Calculated properties

Formula & Space group & System & Theory & Remark & Result \\
\hline
tetragonal MgMnNi2N & P4/mmm & - & DFT-r2SCAN & - & K$_0$ 155 GPa \\
Sc$_3$GeS$_2$ & P$\bar{3}$m1, #164 & - & DFT-PBEsol & - & near-Fermi-level density of states (DOS, window half-width ≈ 0.4 eV) 0.471 states/eV per atom \\
ScCuOS & P4/nmm & (101) surface, 9.9 Å film & DFT-HSE06 & - & calculated minimum direct band gap 2.774 eV \\
HfZrMoN$_3$ & P$\bar{6}$m2, #187 & Ta$_{Zr}$ center (site 1 of 2), 1 out of 8 & DFT-r2SCAN & - & length of lattice vector a 3.036 angstrom; unit cell dimension c 16.71 angstrom; mean distance between the dopant and its 6 nearest neighbours 2.212 angstrom; ΔV$_{atom}$/V$_{atom}$ -0.585 % \\
Nb2TiSe6 & C2/m & sheet, 2 layers & MS-PBEl & - & work function Φ 5.01 eV \\
Mg$_5$SSe$_4$ & Immm, #71 & (010) surface plane, 8.1 Å thick film & sX-LDA & - & ionization potential 5.83 eV \\
PuRuB$_4$ & Cmmm, #65 & - & DFT-PBEsol & not the ground state & density 10.84 g cm⁻³; mean NN distance 1.980 angstrom; length of lattice vector a 7.318 angstrom; length of lattice vector b 9.371 angstrom; unit cell dimension c 3.470 angstrom; average bond length from Ru to its 10 closest atoms 2.310 angstrom \\
PtAu5Ag4 & P4/mmm & - & DFT-HSE06 & - & calculated E$_g$ 0.00 eV \\
δ-Al3Ni2 & P-3m1 & Pd substituting for Al (6-fold site), 1 in 18 & DFT-PBEsol & - & substitution energy 1.48 eV \\
Ca$_2$Bi$_2$Te$_3$SeBr$_2$ & Cm, #8 & - & DFT-r2SCAN & - & density 5.239 g cm⁻³; mean NN distance 2.890 angstrom; length of lattice vector a 14.63 angstrom; length of lattice vector b 4.316 angstrom; unit cell dimension c 11.29 angstrom; β (conventional cell) 95.43 deg \\
YRuIrSi$_2$ & I$\bar{4}$m2, #119 & neutral V$_{Ru}$ center, 25 atoms per supercell & DFT-HSE06 & - & near-Fermi-level density of states (DOS, window half-width ≈ 0.4 eV) 0.304 states/eV per atom \\
Pd8GaTe2 & P-1 & (001) surface, 12.7 Å film & DFT-PBEsol & doubtful: the cells may differ in a second way, such as a distortion that only some of them made, so their differences needn't come from the stated change & E$_{surf}$ 0.95 J/m^2 \\
Fe8Co & I4/mmm & neutral Fe vacancy (next to 8 Fe), 27-atom cell, Fe-rich & MACE-MPA-0 (machine-learned potential) & - & defect formation energy 2.21 eV \\
SrNiCu2 & R-3m & (11-20) surface, 6.2 Å film & DFT-r2SCAN & - & near-Fermi-level density of states (DOS, window half-width ≈ 0.2 eV) 0.630 states/eV per atom \\
Cr$_2$FeGaN & P4/mmm, #123 & neutral Ga$_{Cr}$ center, 30 atoms per supercell & PBEsol+DMFT & - & maximum dynamically screened moment of a d shell in the paramagnetic state 2.265 μ_B; maximum equal-time d-shell moment 2.913 μ_B \\
Ca$_3$Ni$_4$Si$_4$ & I$\bar{4}$3m, #217 & neutral Si$_{Ni}$ center, relative to the pure elements, supercell of 33 atoms & rMS-RPBEl & doubtful: it includes the strain energy of another functional's geometry & defect formation energy 1.11 eV \\
Ba2NiF6 & - & (0001) film, about 9 Å thick (on the ordered crystal's own axes), with Pb for the outermost Ba & DFT-r2SCAN & - & magnetic moment per atom 0.22 μB per atom \\
CaHgSn & - & (10$\bar{1}$0) slab, about 8 Å thick, with gold in place of the outermost mercury & DFT-HSE06 & - & calculated E$_g$ 0.00 eV \\
Au$_5$Ag & Cmmm, #65 & - & r2SCAN+D3(BJ) & - & average volume per atom 17.2 Å³ per atom \\
Hf$_2$CuSi$_4$ & Cmcm, #63 & (001) surface plane, 3.6 Å thick film & BEEF-vdW & - & near-Fermi-level density of states (DOS, window half-width ≈ 0.2 eV) 0.577 states/eV per atom \\
Co$_2$AlSi$_2$ & P$\bar{3}$m1, #164 & - & DFT (LDA) & - & near-Fermi-level density of states (DOS, window half-width ≈ 0.4 eV) 0.331 states/eV per atom \\
MoPd$_5$ & Cmmm, #65 & neutral V$_{Pd}$ center (site 2 of 3), 36 atoms per supercell & BLYP & - & near-Fermi-level density of states (DOS, window half-width ≈ 0.4 eV) 0.950 states/eV per atom \\
K2SrTa2O7 & I4/mmm & neutral O vacancy (site 3 of 3), 24-atom cell & DFT-PBEsol & doubtful & net μ$_{spin}$ per cell 0.248 μ_B; max. atomic spin moment m$_s$ 0.031 μ_B \\
BiSb$_3$Se$_6$ & Cm, #8 & Si$_{Sb}$ center (site 3 of 3), 1 out of 9 & r2SCAN+rVV10 & - & length of lattice vector a 6.993 angstrom; length of lattice vector b 4.038 angstrom; unit cell dimension c 19.56 angstrom; mean distance between the dopant and its 6 nearest neighbours 2.778 angstrom; ΔV$_{atom}$/V$_{atom}$ -1.042 % \\
Au4Al3 & I4/mmm & neutral H interstitial, 35-atom cell & r2SCAN+SOC & - & near-Fermi-level density of states (DOS, window half-width ≈ 0.4 eV) 0.177 states/eV per atom \\
Ga$_4$PAs$_3$ & Pm, #6 & neutral As$_{i}$ center, relative to the pure elements, supercell of 32 atoms & DFT-HSE06 & doubtful: it includes the strain energy of another functional's geometry & defect formation energy 4.68 eV \\
Pt$_4$Pd$_5$Zn & Pmmm, #47 & (110) surface plane, 4.5 Å thick film & DFT-r2SCAN & - & near-Fermi-level density of states (DOS, window half-width ≈ 0.2 eV) 1.488 states/eV per atom \\
HfZr3O8 & I-42m & neutral Hf interstitial, 24-atom cell & DFT-PBEsol & - & median ħω of optical transitions 1.933 eV \\
In3Sn & I4/mmm & Ga substituting for Sn, 1 in 8 & DFT-HSE06 & doubtful & near-Fermi-level density of states (DOS, window half-width ≈ 0.4 eV) 0.364 states/eV per atom \\
CrIr & P4/mmm, #123 & (101) surface plane, 8.6 Å thick film & vdW-DF & - & work function Φ 4.88 eV \\
SrCuO4 & P-1 & - & DFT-r2SCAN & doubtful & average electron effective mass 1.45 m0 \\
Hf2ZrNbS8 & P3m1 & N substituting for S (site 1 of 8), 1 in 24 & r2SCAN+D3(BJ) & - & length of lattice vector a 3.564 angstrom; unit cell dimension c 23.20 angstrom; mean distance between the dopant and its 3 nearest neighbours 2.040 angstrom; ΔV$_{atom}$/V$_{atom}$ -1.933 % \\